ωB97X-D3(BJ) run on gaseous Ta(CH3S)(CH3)3Cl finished: μ_tot = 2.49 D
RPBE at r2SCAN's lattice run on wurtzite GaN, Fe-B pair (Fe_Ga–B_Ga), charge 0, C1 symmetry, local vibrational mode: the 2nd highest of 7 (remark: may lie within the host's longitudinal optical band) finished: harm. freq. = 751 1/cm
harmonic transition-state theory on r2SCAN+rVV10//rev-vdW-DF2 run on reaction RhCp(CO)2* → RhCp(CO)* + CO* on Rh(211) precovered with 11.2 H per nm², 1.78 nm² cell (remark: the same calculation in rev-vdW-DF2 missed its lab check on clean surfaces' barriers; the slab's lower magnetic state isn't used; may be too fast, as any rise to the separated fragments isn't counted) finished: log10(reaction probability per collision from the gas) at 300 °C, site blocking by the layer ignored = 0.0
rev-vdW-DF2//r2SCAN+rVV10 run on fluorinated α-Al2O3(0001), with 5.1 terminal F and 5.1 bridging F per nm², etch step *AlF + *O + HF(g) → *AlF-F + *O-H (HF splitting its H-F bond), at a site with one Al that starts bonded to O at 1.78, O at 1.80, O at 1.88, O at 1.92, O at 1.97 and F at 1.89 Å, 1.37 nm² cell (remark: not checked against measurements) finished: adsorption energy E_ads before reaction (negative = exothermic) = -0.74 eV
DD-PBE0 on HSE06 geometries run on 3C-CSi, Mn substitutional on Si (Mn_Si), 3C polytype, charge 0, spin 3/2, about Cs symmetry, nucleus: Mn with 4 C at 1.97 to 1.99 Å, part of the defect and with the most spin (remark: not checked against measurements) finished: CQ(⁵⁵Mn) = -87.3 MHz
DD-r2SCAN run on zincblende GaSb (F-43m, no. 216), Te-Be pair (Te_Sb–Be_Ga), in its lowest form at each charge (remark: not checked against measurements) finished: relaxation volume ΔV_rel of the 0 charge state = -11.3 Å^3, dE_f/dε for biaxial strain in the (001) plane, tension positive, q = 0 = 45 meV/%, slope of defect formation energy vs. axial tensile strain, uniaxial stress in the [110] direction, q = 0 = 22 meV/%
r2SCAN on HSE06 geometries run on monoclinic HfO2 (P2_1/c, no. 14), Ir interstitial (Ir_i), charge +2, spin 1/2, about Ci symmetry, nucleus: Hf with 7 O at 2.02 to 2.29 Å, 4.73 Å from the atom with the most spin, mean of 2 alike (remark: hardly checked against measurements for such a metal; the isotropic part lacks core polarization) finished: isotropic hyperfine coupling constant of ¹⁷⁷Hf = 8.57 MHz, ¹⁷⁷Hf dipolar HFC A_dip (A∥ = A_iso + 2A_dip) = 1.49 MHz
r2SCAN+rVV10 run on diamond(100)-(2×1), with one H on each dimer atom, after replacing 1.0 H per nm² by Br, 1.01 nm² cell (remark: from a provisional projection) finished: mean ICOHP for Br-C pairs where the added Br binds to 1 C = -6.00 eV, avg. Br-C bond order from ICOBI, added Br on 1 C = 0.89
r²SCAN run on amorphous In-Zn mixed oxide with a molar In-to-Zn ratio of 1:1, Zn atom (bonded to 4 O; 3.87 Å from the defect) at an O vacancy holding two H (charge +2; as one H on metal and a hydroxyl; the missing O was bonded to 3 In; nearest metals In at 1.9 Å, In at 2.3 Å, In at 2.7 Å, Zn at 3.3 Å and Zn at 3.4 Å) (remark: not checked against measurements; a learned potential made the glass; includes a lasting rearrangement of the glass; without the cell's charged background, about 0.2 eV higher per unit of positive charge; with the core hole its sign may differ) finished: initial-state contribution to the Zn 1s binding energy shift from the average over Zn atoms in the defect-free film = -0.47 eV, Zn 1s binding energy shift without final-state effects, relative to the same atom in the absence of the defect = -0.04 eV
r2SCAN on HSE06 geometries run on HfO4Zr (Pc, no. 7), Si-Al pair (Si_Hf–Al_Zr), polar orthorhombic phase, Hf and Zr in alternate (001) planes, charge 0, spin 1/2, about C1 symmetry, nucleus: Si with 6 O at 1.74 to 1.86 Å, part of the defect, 1.79 Å from the atom with the most spin (remark: a lower, rearranged state exists; the isotropic part lacks core polarization) finished: isotropic ²⁹Si hyperfine parameter A_iso = 29.3 MHz, anisotropic HF interaction constant b for ²⁹Si (defined by A∥ = a + 2b) = -0.41 MHz
r²SCAN run on amorphous Ga-Zn mixed oxide with a molar Ga-to-Zn ratio of 1:2, O atom (bonded to 4 Zn; 2.47 Å from the defect) at an O vacancy holding two H (charge 0; as two H on metals; the missing O was bonded to 1 Ga and 3 Zn; nearest metals Zn at 2.0 Å, Ga at 2.2 Å, Zn at 2.3 Å, Zn at 2.3 Å and Ga at 3.3 Å) (remark: such values missed their lab check; a learned potential made the glass) finished: oxygen-17 quadrupolar coupling C_Q = -1.50 MHz, asymmetry parameter of the nuclear quadrupole interaction = 0.70
RPBE//rev-vdW-DF2 run on reaction Ru(EtCp)2(g) + AlH3(N(CH3)3)(g) → RuAl(s) + 3/2 CH3CCH(g) + 23/4 C2H4(g) + HCN(g) (remark: this method missed its lab check, putting depositions too far uphill) finished: electronic reaction energy ΔEr = 3.97 eV, ΔG at 200 °C with each gas at 1 bar = -1.55 eV, ΔG at 300 °C with each gas at 1 bar = -2.62 eV, ΔG at 400 °C with each gas at 1 bar = -3.68 eV
HSE06 ΔSCF on r2SCAN geometries run on amorphous Ga2O3, O atom (of a hydroxyl; neighbours Ga at 1.90 Å (which has 5 O), Ga at 2.04 Å (6 O); H at 1.000 Å; 1.0 Å from the defect) at interstitial H (charge -1; as a hydroxyl; nearest metals Ga at 2.4 Å, Ga at 2.4 Å, Ga at 2.6 Å, Ga at 2.6 Å and Ga at 2.6 Å) (remark: a learned potential made the glass; metals trap two of the electrons; includes a lasting rearrangement of the glass; without the cell's charged background, about 0.2 eV higher per unit of positive charge) finished: O 1s core-level binding energy shift relative to the O average in the defect-free film = 0.25 eV
PW6B95-D3(BJ)//ωB97X-D3(BJ) run on vapor-phase ligand metathesis of WBr5 with TiCl4 giving WBr4Cl and TiBrCl3 (remark: not checked against measurements; strong spin-orbit coupling is left out) finished: ΔH of reaction at 298 K = 0.8 kJ/mol
DD-r2SCAN run on Si-I, Si-Sb pair (Si_i–Sb_Si), net spin 1 μB at charge +2 and 0 μB at charge +1 (remark: it has rearranged away from the named sites; the pair isn't bound at some charges) finished: ε(2+/+) − Ev = 0.27 eV, Ec − ε(2+/+) = 0.88 eV
ωB97M-V//ωB97X-D3(BJ) run on protonolysis reaction Ni(CH2CHCH2)2(g) + HI(g) → Ni(CH2CHCH2)I(g) + CH3CHCH2(g) (remark: this method missed its lab check on activation energies) finished: enthalpy of activation at 298 K (singlet pathway, from separated reactants) = 16.4 kJ/mol
LAK on r2SCAN geometries run on amorphous In-Zn mixed oxide with a molar In-to-Zn ratio of 5:1, O atom (bonded to 4 In; 3.37 Å from the defect) at interstitial H (charge -1; as a hydroxyl; nearest metals Zn at 2.2 Å, In at 2.3 Å, In at 2.6 Å, In at 2.8 Å and In at 3.4 Å) (remark: such values missed their lab check; a learned potential made the glass; it may ionize in a larger cell; metals trap two of the electrons, and in HSE06 such forms are almost never as stable as charge +1) finished: oxygen-17 quadrupolar coupling C_Q = -2.88 MHz
r²SCAN run on amorphous In-Ga-Zn oxide (In:Ga:Zn = 5:1:3), O atom (bonded to 1 In and 2 Zn; 1.89 Å from the defect) at an O vacancy holding two H (charge +2; as one H on metal and a hydroxyl; the missing O was bonded to 2 In, 1 Ga and 1 Zn; nearest metals In at 2.2 Å, Zn at 2.2 Å, In at 2.3 Å, Ga at 2.3 Å and In at 3.4 Å) (remark: not checked against measurements; a learned potential made the glass; without the cell's charged background, about 0.2 eV higher per unit of positive charge; with the core hole its sign may differ) finished: initial-state contribution to the O 1s binding energy shift from the average over O atoms in the defect-free film = -0.30 eV, O 1s binding energy shift without final-state effects, relative to the same atom in the absence of the defect = 0.13 eV
PW6B95-D3(BJ)//ωB97X-D3(BJ) run on reactant complex of the gas-phase abstraction Cu(Me-amd) + Cl → Cu(CH3NC(CH3)NCH2) + HCl, doublet; Me-amd: N,N'-dimethylacetamidinate (remark: not checked against measurements) finished: ΔH(298 K) relative to separated reactants = -329.2 kJ/mol
r2SCAN+rVV10//rev-vdW-DF2 run on reaction 1/2 [Cu(Me-amd)]2(g) + 7/2 [AlH(CH3)2]2(g) → CuAl2(s) + Al(Me-amd)(CH3)2(g) + 4 Al(CH3)3(g) + 7/2 H2(g), Me-amd: N,N'-dimethylacetamidinate (remark: this method missed its lab check, putting depositions too far uphill) finished: electronic reaction energy ΔEr = -0.12 eV, ΔG at 200 °C with each gas at 1 bar = -3.47 eV, ΔG at 300 °C with each gas at 1 bar = -4.11 eV, ΔG at 400 °C with each gas at 1 bar = -4.75 eV
HISS run on Si dangling bond (backed by three Si) with added F near the interface of SiO2 on Si0.75Ge0.25(001) strained to Si, 0.8 Å into the Si0.75Ge0.25 from interface 2 (remark: one site in one model; the site was built around H, so may be tight; a lower structure may be missing; not checked against measurements) finished: F binding energy at fixed charge state q = 0 (free-atom reference, positive = bound) = 5.62 eV, energy cost of removing the bound F as a free atom with the Fermi energy at the valence band edge Ev of Si0.75Ge0.25 = 5.62 eV, energy gain on capture of a neutral F atom from vacuum (Fermi level at the centre of the Si0.75Ge0.25 gap, positive if exothermic) = 5.62 eV, binding energy with respect to free atomic fluorine for a Fermi level at the Si0.75Ge0.25 conduction-band edge (positive means favourable) = 5.44 eV
r2SCAN+rVV10//rev-vdW-DF2 run on the reaction SiBrCl* → SiCl* + Br* on Sc/Si-terminated ScSi(010) (axes c < a < b) (remark: not checked against measurements; a bond is so stretched that an adsorbate may be little more than its pieces) finished: energy change of the surface reaction, each species adsorbed on its own = -1.35 eV
HSE06 run on wurtzite AlN (P6_3mc, no. 186), Ti-Ca pair (Ti_Al–Ca_Al), in its lowest form at each charge (remark: not checked against measurements) finished: formation energy relative to the unstrained crystal at -1.5% hydrostatic volume strain, charge +1, Fermi energy at the valence band edge = 293 meV, formation energy relative to the unstrained crystal at +1.5% hydrostatic volume strain, charge +1, Fermi energy at the valence band edge = -287 meV, ΔE_form (-2% biaxial strain, (001) plane, q = +1, EF at VBM) = 490 meV, ΔE_form (+2% biaxial strain, (001) plane, q = +1, EF at VBM) = -531 meV, change in defect formation energy at -1% strain under uniaxial stress along [100] for charge state +1, most favorable orientation, Fermi level at the VBM = 76 meV, change in defect formation energy at +1% strain under uniaxial stress along [100] for charge state +1, most favorable orientation, Fermi level at the VBM = -106 meV
GGA-PBEsol run on polar orthorhombic (Pca21) Hf0.5Zr0.5O2 with Ce on 12.5% of the cation sites, (001) film at 0% biaxial strain, one quasi-random Hf14Zr14Ce4O64 cell, uniform polarization reversal with oxygen crossing the cation planes, through Pbcm (remark: the same calculation in r2SCAN+rVV10 missed its lab check; real films switch at far lower fields) finished: intrinsic Ec from the steepest slope of the path (forward) = 15.1 MV/cm, ideal coercive field from the steepest point of the switching energy profile, backward = 15.2 MV/cm
HSE06 run on rutile TiO2 (P42/mnm), Tc on Ti's site, charge +2, spin 1/2, about C2 symmetry, nucleus: O with 3 Ti at 1.90 to 2.04 Å, 3.57 Å from the atom with the most spin, mean of 2 alike (remark: the sign means little, as η is near 1) finished: ¹⁷O quadrupolar coupling constant CQ = -1.61 MHz, nuclear quadrupole coupling asymmetry η = 0.93
HSE06 on r2SCAN geometries run on GaP (space group F-43m) doped with Zn to 1.5×10²¹ cm⁻³ (6.25% substitution of Ga), periodic array of neutral dopants, at the undoped r2SCAN lattice, no spin-orbit coupling (remark: not checked against measurements) finished: EV(doped) − EV(undoped) with the host cores aligned = 0.149 eV, valence-band-edge spectral weight after doping = 97 %, Zn-projected weight of the valence-band edge = 2.9 %, ΔEC on doping (host-core aligned) = 0.103 eV, unfolded weight at the conduction band edge Ec = 99 %, Zn character of the CBM = 2.1 %
r2SCAN+rVV10 run on Re6/Cu(100), lowest heaped or upright form finished: d_min(Re-Re) in the cluster = 2.33 Å, distance to the nearest surface Cu atom = 2.54 Å, sum of the Bader charges of the cluster atoms = 0.37 e, Hirshfeld-partitioned net spin moment on the supported cluster = 2.6 Bohr magnetons, binding energy of the cluster to the surface, relative to the free cluster in the same frozen geometry (positive if bound) = 12.63 eV
r²SCAN run on amorphous In-Zn mixed oxide with a molar In-to-Zn ratio of 1:2, O atom (bonded to 1 In and 4 Zn; 2.44 Å from the defect) at interstitial H (charge +1; as a hydroxyl; nearest metals Zn at 2.4 Å, Zn at 2.5 Å, Zn at 2.6 Å, Zn at 2.7 Å and In at 2.7 Å) (remark: such values missed their lab check; a learned potential made the glass) finished: oxygen-17 quadrupolar coupling C_Q = 2.51 MHz, asymmetry parameter of the nuclear quadrupole interaction = 0.54
B3LYP-D4/C-PCM with 12 explicit outer waters run on [TiCl2(OH)2(H2O)2]⁻(aq), octahedral, doublet finished: ⟨d(Ti–Cl)⟩ = 2.538 Å, average Ti–OH bond length = 1.924 Å, mean titanium–oxygen distance for inner-sphere water ligands = 2.325 Å, hydrogen-bond number NHB (donor: solute, acceptor: outer waters) = 5, no. of H-bonds accepted from outer H₂O = 7
RPBE on r2SCAN+rVV10 geometries run on a shorted capacitor of polar (Pca21) Hf0.5Zr0.5O2 (001) between N-ended NbN(111) electrodes, 8 cation planes thick, ordered alloy, rock-salt NbN strained to fit the film, abrupt single-domain model, polarization counted from cubic fluorite (remark: the same calculation in HSE06 missed its lab check; an electrode reconstructed) finished: hole Schottky barrier height with polarization pointing toward the interface = 0.78 eV
CCSD(T)//ωB97X-D3(BJ) run on vapor-phase ligand metathesis of SiH(OCH3)3 with SiH4 giving SiH2(OCH3)2 and SiH3OCH3 (remark: not checked against measurements; part of the path wasn't followed, so the barrier may be higher) finished: enthalpy of activation at 298 K measured from the separated reactants along the singlet path = 106.6 kJ/mol
HSE06 run on BiSbTe3 (P2/m, no. 10), Zr substitutional on Sb (Zr_Sb), an ordered alloy finished: dNN(Zr–Te) at q = +1 = 2.92 Å, magnitude of the Zr displacement from its lattice site for defect charge +1 = 0.16 Å